{"compound": "N diffusion along the coincidence interface of Ir(111) with N-terminated wurtzite AlN(000-1)", "system": "4:3 surface unit cells, twist angle 30°, in-plane strain in AlN of 1% and 1%", "method": "GGA-PBEsol", "remark": "the same calculation in r2SCAN missed its lab check; an idealized interface", "E_segr vs the solute in its ground-state site in bulk Ir (<0 = bound) [eV]": -1.90}
{"compound": "gaseous BF2Cl", "system": "name: chlorodifluoroborane", "method": "G0W0@ωB97X-D3(BJ)//ωB97X-D3(BJ)", "remark": "not checked against measurements", "binding energy of occupied level 8 counted down from the HOMO, degenerate levels counted once [eV]": 20.8, "binding energy of occupied level 9 counted down from the HOMO, degenerate levels counted once [eV]": 26.7, "binding energy of occupied level 10 counted down from the HOMO, degenerate levels counted once [eV]": 38.7, "binding energy of occupied level 11 counted down from the HOMO, degenerate levels counted once [eV]": 39.5}
{"compound": "wurtzite gallium nitride", "system": "H–Al complex (H_{i}–Al_{Ga}), spin-polarized, total moment 1 μB at charge state 0 and 0 μB at charge state -1", "method": "r²SCAN", "remark": "one charge is never the lowest (negative U); the pair isn't bound at some charges; such values missed their lab check", "Franck–Condon relaxation energy in charge state 0 after a vertical transition from charge state -1 [eV]": 0.81, "Huang-Rhys parameter for charge state 0, from the relaxed geometry of charge state -1": 19, "energy of the effective phonon mode at charge 0, 1D configuration coordinate for the 0/-1 transition [meV]": 39, "Franck–Condon relaxation energy in charge state -1 after a vertical transition from charge state 0 [eV]": 0.99, "Huang-Rhys parameter for charge state -1, from the relaxed geometry of charge state 0": 20, "energy of the effective phonon mode at charge -1, 1D configuration coordinate for the 0/-1 transition [meV]": 46}
{"compound": "tetragonal (P42/nmc) ZrO2 with V on 6.25% of the cation sites and N on 3.12% of the anion sites", "system": "stress-free, one quasi-random Zr30V2O62N2 cell", "method": "HSE06 on r2SCAN+rVV10 geometries", "remark": "not checked against measurements", "calculated VBM–CBM gap (counting any defect levels) [eV]": 4.07}
{"compound": "h-BN", "space_group": "P63/mmc", "system": "B on N's site, net spin 0 μB at charge 0 and 1 μB at charge -1", "method": "HISS + one-dimensional multiphonon theory with HSE06 coupling", "remark": "other routes probably dominate; depends on where the coupling is taken; such values missed their lab check badly, and real capture can be far faster", "direct multiphonon-emission cross section for conduction-band electron capture at 300 K, q = 0 [cm²]": 2.4e-24}
{"compound": "EtSH adsorbed on hydroxylated monoclinic ZrO2(-111), with 2.3 terminal OH, 2.3 bridging OH and 2.3 H2O per nm²", "system": "associative (non-dissociative) adsorption at 0.75 nm⁻²", "method": "r2SCAN+rVV10", "E_def(surface) [eV]": 0.14, "adsorbate contribution to the deformation energy [eV]": 0.03, "adsorbate-surface interaction energy relative to the deformed fragments [eV]": -1.14, "nonlocal correlation contribution to the adsorption energy (dispersion) [eV]": -0.35}
{"compound": "diamond (carbon)", "system": "Si–vacancy pair (VC–SiC), charge -1, spin 1/2, about C2h symmetry, nucleus: C with 4 C at 1.53 to 1.55 Å, 2.47 Å from the atom with the most spin, mean of 4 alike", "method": "HSE06", "principal ¹³C hyperfine coupling constant of smallest magnitude [MHz]": 4.25, "principal ¹³C hyperfine coupling constant of intermediate magnitude [MHz]": 4.31, "A(¹³C) principal value (largest in magnitude) [MHz]": 10.3, "part of the ¹³C hyperfine constant a_iso due to core-electron spin polarization [MHz]": -1.94}
{"compound": "gas-phase abstraction by CH3 from Sc(N(CH3)2)3, giving Sc(CH3NCH2)(N(CH3)2)2 + CH4", "method": "ωB97M-V//ωB97X-D3(BJ)", "quantum tunnelling correction factor at 100 °C from the Eckart model for the highest transition state": 1.1, "quantum tunnelling correction factor at 200 °C from the Eckart model for the highest transition state": 1.1, "quantum tunnelling correction factor at 300 °C from the Eckart model for the highest transition state": 1, "quantum tunnelling correction factor at 400 °C from the Eckart model for the highest transition state": 1}
{"compound": "Mo(110) with no preadsorbed species", "system": "band of the antisymmetric deformation of CH3 bonded to two Mo and Pt (the lower in wavenumber of 2 such; one mode per cell) at the reacting site after the step Pt(MeCp)Me3 → Pt(MeCp)Me2* + Me*, cell covering 1.1 square nanometres", "method": "r2SCAN+rVV10", "remark": "not checked against measurements; other bonds also changed, which the equation doesn't show; the product may have lower forms", "IR intensity per cell with the field normal to the surface [km/mol]": 0.6}
{"compound": "wurtzite aluminum nitride", "system": "Hf–Ga complex (HfAl–GaAl), minimum-energy configuration at every charge state", "method": "HSE06", "remark": "not checked against measurements", "(+1/0) charge transition level above the VBM [eV]": 4.93, "linear pressure coefficient of ε(+1/0) − E_VBM [meV/GPa]": 10, "pressure coefficient of the (+1/0) transition level relative to the conduction band, as depth below the CBM [meV/GPa]": 33}
{"compound": "amorphous In-Ga-O with In:Ga = 1:5", "system": "O atom (neighbours Ga at 1.82 Å (which has 4 O), Ga at 1.89 Å (4 O), Ga at 2.12 Å (5 O); 2.59 Å from the defect) at an O vacancy (charge 0; the missing O was bonded to 3 Ga; nearest metals Ga at 1.4 Å, Ga at 1.7 Å, Ga at 2.1 Å, Ga at 3.1 Å and Ga at 3.6 Å)", "method": "r²SCAN", "remark": "not checked against measurements; a learned potential made the glass; with the core hole its sign may differ", "initial-state O 1s binding energy relative to the average for oxygen in the defect-free film [eV]": -0.19, "initial-state ΔBE(O 1s) vs. the same atom without the defect [eV]": 0.36}
{"compound": "amorphous In-Zn oxide (In:Zn = 1:1)", "system": "O atom (neighbours Zn at 1.87 Å (which has 4 O), Zn at 1.95 Å (4 O), In at 2.03 Å (5 O)), defect-free, quenched sample 5, 1 eV broadening, energy scale calibrated to ZnO's measured peak", "method": "r2SCAN with a full core hole", "remark": "not checked against measurements; a learned potential made the glass", "O K-edge absorption cross section at the 1st of 4 peaks [Mb]": 0.84, "oxygen K-edge photoabsorption cross section at peak 2 of 4 [Mb]": 0.66, "peak absorption cross section σ_peak at the oxygen K edge (3rd peak out of 4) [Mb]": 0.58, "O K-edge NEXAFS peak height (absolute cross section, 4th of 4 peaks) [Mb]": 0.43}
{"compound": "diffusion of the interstitial O in bulk C11b MoSi2", "method": "GGA-PBEsol", "remark": "not checked against measurements", "migration energy [eV]": 0.87}
{"compound": "hydroxylated monoclinic HfO2(-111), with 2.3 terminal OH and 2.3 bridging OH per nm²", "system": "ordered monolayer of the silanetriol C8H20O3Si (O-H* + R-Si(OH)3 → O-Si(OH)2R* + H2O, R = octyl)", "method": "optB88-vdW on rev-vdW-DF2 geometries", "remark": "this kind of calculation missed its lab check; the silanes aren't cross-linked; at one density or more, protons moved, so the layer isn't quite the equation's product; at one density or more, includes a rearrangement of the surface", "more stable of the coverages 2.29 and 4.58 by energy per molecule [molecules/nm²]": 2.29}
{"compound": "SiH3 adsorbed on Si-terminated NiSi2(111) precovered with 1.7 PF3 per nm²", "system": "1.15 nm² cell", "method": "rev-vdW-DF2", "remark": "an adsorbed state may be short-lived", "q_Bader(ads) [e]": 0.06, "change in surface work function after adsorption [eV]": 0.07, "upper end of the adsorbate's harmonic vibrational spectrum [cm⁻¹]": 2130}
{"compound": "MoF5* → MoF4* + F* on Si-terminated Mo3Si(110) with 14.8 F nm⁻² preadsorbed", "system": "1.35 nm² of surface per periodic cell", "method": "RPBE//rev-vdW-DF2", "remark": "the surface itself rearranges; an adsorbed state may be short-lived; the layer has a lower arrangement that the search missed; the layer rearranges into a higher form than its reference, and a lower one may exist; may include a further rebuilding of the surface; only an estimate, as no saddle converged; the reactant is unbound in this method, so this means little", "activation energy (E_a) relative to the adsorbed reactant state [eV]": 2.53}
{"compound": "O-deficient site (V_O) with added N close to the a-HfO2/a-SiO2 interface", "system": "0.3 Å deep in a-HfO2, measured from interface 1", "method": "HISS", "remark": "one site in one model; a lower structure may be missing; not checked against measurements", "energy change on passivation, atoms exchanged with N2 molecules, Fermi level at midgap of amorphous HfO2 (negative if exothermic) [eV]": -0.09, "ΔE of the reaction defect + NH3 → passivated defect + 3/2 H2 at E_F = midgap of amorphous HfO2 (ΔE < 0 exothermic) [eV]": 1.13}
{"compound": "gaseous SiMe2(iPr)", "system": "name: isopropyldimethylsilicon", "method": "G0W0@ωB97X-D3(BJ)//ωB97X-D3(BJ)", "remark": "not checked against measurements", "binding energy of occupied level 1 counted down from the HOMO, degenerate levels counted once [eV]": 7.5, "binding energy of occupied level 2 counted down from the HOMO, degenerate levels counted once [eV]": 10.0, "binding energy of occupied level 3 counted down from the HOMO, degenerate levels counted once [eV]": 10.2, "binding energy of occupied level 4 counted down from the HOMO, degenerate levels counted once [eV]": 11.0, "binding energy of occupied level 5 counted down from the HOMO, degenerate levels counted once [eV]": 12.2, "binding energy of occupied level 6 counted down from the HOMO, degenerate levels counted once [eV]": 13.7}
{"compound": "zinc-blende ZnS(110) with one H2S per top-layer Zn, one third dissociated to SH + H", "system": "surface S atom (bonded to 2 H; donating 2 H bonds to S; 1.9 Å above the adsorbate-free surface's top heavy atom) beside reacted EtSH (bonded to the surface, from which H2S came loose), 0.82 nm⁻² coverage", "method": "r2SCAN ΔSCF on r2SCAN+rVV10 geometries", "remark": "its lab check passed, but had no case like this; the surface is metastable, as it has a lower form; other products may be lower", "S 2p3/2 core-level binding energy (CLBE, from the surface's pre-adsorption vacuum level, aligned to one measured peak) [eV]": 168.15, "S 2p3/2 binding energy shift relative to the substrate peak [eV]": 1.78, "initial-state component of the S 2p3/2 binding energy shift with respect to the substrate line [eV]": 0.25, "S 2p3/2 core-level shift from the substrate line (final-state part only) [eV]": 1.53}
{"compound": "the reaction Ni(Me-amd)2* → Ni(CH3NC(CH3)NCH2)(Me-amd)* + H* on Al/Ni-terminated NiAl(110) precovered with 7.3 CH3 per nm²", "system": "1.64 nm² cell, Me-amd: N,N'-dimethylacetamidinate", "method": "r2SCAN+rVV10//rev-vdW-DF2", "remark": "the same calculation in rev-vdW-DF2 missed its lab check on clean surfaces' barriers; the surface itself rearranges; a bond is so stretched that an adsorbate may be little more than its pieces; the layer rearranges into a higher form than its reference, and a lower one may exist; the barrier may be far too high, as the path may not begin at the reactant's lowest pose", "activation energy (E_a) relative to the adsorbed reactant state [eV]": 1.54}
{"compound": "Al(111) with no preadsorbed species", "system": "band of the antisymmetric N-C stretch of CH3 bonded to N (mixed with the rock of CH3 bonded to N; the lower in wavenumber of 2 such; one mode per cell) at the reacting site after the step SiMe3* → SiMe2* + Me* (earlier: SiMe3(NMe2) dissociates at its bond to NMe2), cell covering 1.1 square nanometres", "method": "r2SCAN+rVV10", "remark": "such values missed their lab check in r2SCAN+rVV10; the product may have lower forms", "harm. freq. [cm⁻¹]": 1037, "harmonic wavenumber ν̃ of the deuterated analogue (D instead of H) [cm⁻¹]": 815}
{"compound": "the gas-phase oxidative addition RhH(PF3)3 + H2O → RhH2(OH)(PF3)3", "method": "ωB97X-D3(BJ)", "remark": "a species has a lower, rearranged form", "r(O···H) in the product (cleaved bond) [angstrom]": 2.69, "BO_Mayer(O–H) of the broken bond in the product": 0.00, "newly formed Rh–O bond distance in the product [angstrom]": 2.06, "Mayer bond index for the Rh-O bond formed in the product": 0.72, "newly formed Rh–H bond distance in the product [angstrom]": 1.58, "Mayer bond index for the Rh-H bond formed in the product": 0.85}
{"compound": "non-crystalline AlF3", "system": "reaction Al* + 3 F* + CO(g) → Al vacancy + AlF3(CO)(g) at a top Al atom (originally bonded to 5 F), simulation cell with a 1.39 nm² cross-section parallel to the surface", "method": "rev-vdW-DF2//r2SCAN+rVV10", "remark": "not checked against measurements; one site of one small amorphous model", "net reaction energy per atom removed [eV]": 3.04}
{"compound": "a-Si:H (10% H, H12Si108 cell)", "system": "reaction Si-H + HBr → Si-Br + H2 of one molecule with one Si-H bond, one bond, 1.49 Å, low-TS site, attacked Si: H 1.49 Å, Si 2.37 Å, Si 2.42 Å, Si 2.48 Å, leaving H: 1 Si", "method": "r2SCAN on r2SCAN+rVV10 geometries", "remark": "the same calculation in r2SCAN+rVV10 missed its lab check on reaction energies; a learned potential made the glass; some cells of the glass have a lower form", "reaction energy (relative to the gas-phase molecule and pristine glass, by-product in the gas phase, negative if exothermic) [eV]": -0.67}